Calculated properties

We ran PBE on titanium incorporated on the zirconium sublattice (Ti$_{Zr}$) (6-fold site) in ZrWN$_2$ [No. 174] (16.7% Ti-doped) and found that its N(E) within ~0.4 eV of E$_F$ is 0.165 states/eV per atom. We ran PBEsol on a neutral N vacancy in Nb2CN [P-3m1] (under +2% of biaxial strain in the (0001) plane, 36-atom cell) and found that its N(E) within ~0.4 eV of E$_F$ is 0.428 states/eV per atom. We ran PBE on C substituting for N in MoN [P63/mmc] (1 in 16) and found that its N(E) within ~0.4 eV of E$_F$ is 0.424 states/eV per atom. When ZrAlB4 [Pmmm] (under +1% of biaxial strain in the (001) plane ({10-10} on the underlying hexagonal axes)) is calculated with LDA, the N(E) within ~0.4 eV of E$_F$ is 0.175 states/eV per atom. We ran TPSS on ReMo₃S₈ [Pmm2, orthorhombic] and found that its N(E) within ~0.4 eV of E$_F$ is 0.238 states/eV per atom. When tungsten incorporated on the niobium sublattice (W$_{Nb}$) in SbNbS$_4$ [No. 187] (sublattice concentration 1/4) is calculated with LDA (remark: doubtful), the N(E) within ~0.4 eV of E$_F$ is 0.498 states/eV per atom. When the neutral molybdenum vacancy (V$_{Mo}$) (site 1 of 2) in TaWMo$_2$P$_4$ [No. 38] (24-atom host supercell) is calculated with r²SCAN, the N(E) within ~0.4 eV of E$_F$ is 0.312 states/eV per atom. We ran PBE on vanadium incorporated on the titanium sublattice in ZrTiInC [No. 187] (25% V-doped) and found that its N(E) within ~0.4 eV of E$_F$ is 0.416 states/eV per atom. When the neutral carbon vacancy (V$_{C}$) (site 1 of 3) in Si$_2$CGe [No. 6] (24-atom host supercell) is calculated with PBEsol, the N(E) within ~0.4 eV of E$_F$ is 0.205 states/eV per atom. We ran BLYP on WMoC$_2$ [No. 25] and found that its N(E) within ~0.4 eV of E$_F$ is 0.194 states/eV per atom. We ran PBE on bismuth incorporated on the rhenium sublattice (Bi$_{Re}$) in a sheet of TiReS$_4$ (-0.75% in-plane biaxial strain, 25% Bi doping) (remark: doubtful: the average over energy may be far from the value at the Fermi level itself, and can even change the other way) and found that its N(E) within ~0.4 eV of E$_F$ is 0.352 states/eV per atom. When Pt substituting for Rh in ThCr2Si2-type BaRh2As2 [I4/mmm] (25% Pt) is calculated with PBEsol, the N(E) within ~0.4 eV of E$_F$ is 0.701 states/eV per atom. We ran revTPSS on iodine incorporated on the tellurium sublattice (I$_{Te}$) (next to 3 W) in TaWSe$_2$Te$_2$ [No. 156] (25% I-doped) and found that its N(E) within ~0.4 eV of E$_F$ is 0.632 states/eV per atom. We ran TPSS on Al$_4$NAs$_2$Sb [No. 25] and found that its N(E) within ~0.4 eV of E$_F$ is 0.074 states/eV per atom. We ran PW91 on hexagonal MnSb and found that its N(E) within ~0.4 eV of E$_F$ is 0.681 states/eV per atom, its spin polarization near the Fermi level is -16.86 % and its maximum site-projected spin moment is 3.140 μB. As measured, MnSb (P63/mmc) has an ordered moment of 3.3 μB (powder, for Mn, 293 K, form factor extrapolated to H = 0, neutron diffraction). We ran optB86b-vdW on a neutral Mn-on-Ta antisite (site 2 of 2) in Ta4MnS8 [P63/mmc] (26-atom cell) and found that its N(E) within ~0.4 eV of E$_F$ is 0.282 states/eV per atom, its spin polarization near the Fermi level is 28.02 %, its total spin moment m$_s$ of the cell is 8.901 μB and its maximum site-projected spin moment is 3.896 μB.